GGA-PBEsol gives hexagonal Co2Ge [P63/mmc] a density of states within about 0.2 eV of the Fermi level of 1.119 states/eV per atom.

r²SCAN predicts that caesium silver bismuth chloride double perovskite [Fm-3m] has a hole mass (harmonic mean over directions) of 0.436 m_e.